formula; system; functional; remark; initial-state Ga 1s binding energy relative to the average for gallium in the defect-free film [eV]; defect-induced initial-state shift in the Ga 1s binding energy of the same atom [eV]
amorphous In-Ga-O with In:Ga = 1:5; "Ga atom (bonded to 4 O; 3.30 Å from the defect) at interstitial H (charge +1; as a hydroxyl; nearest metals Ga at 2.3 Å, In at 2.6 Å, Ga at 2.7 Å, In at 2.9 Å and In at 2.9 Å)"; r²SCAN; "not checked against measurements; a learned potential made the glass; without the cell's charged background, about 0.2 eV higher per unit of positive charge; with the core hole its sign may differ"; 0.55; 0.04
amorphous Ga-Zn-O with Ga:Zn = 5:1; "Ga atom (bonded to 4 O; 3.56 Å from the defect) at an O vacancy with one H 2.2 Å away (charge -1; as H on metal; the missing O was bonded to 2 Ga and 1 Zn; the metals nearest to the vacant site are Ga at 1.6 Å, Ga at 1.7 Å, Zn at 2.4 Å, Ga at 3.0 Å and Ga at 3.1 Å)"; r²SCAN; "not checked against measurements; a learned potential made the glass; metals trap two of the electrons; without the cell's charged background, about 0.2 eV higher per unit of positive charge; with the core hole its sign may differ"; -0.23; -0.10